Simulation summary

According to ωB97X-D3(BJ), gaseous InMeF(dmp) (name: (3-dimethylaminopropyl)fluoro(methyl)indium) has a largest ∠C–In–F of 110 degrees, a smallest C–In–N bond angle of 84 degrees, a largest ∠C–In–N of 107 degrees and an angle F-In-N of 91 degrees.